Computed values

Within DD-RSH-CAM, Ge on Te's site in rhombohedral Sb2Te3 (space group R-3m) (on the 6c site with 3 Sb neighbours at a mean 3.00 Å) is found to have a distance from the Ge atom to its nearest neighbour, Sb (charge -2) of 2.79 Å and a displacement of the Ge atom from the lattice site (charge -2) of 0.30 Å.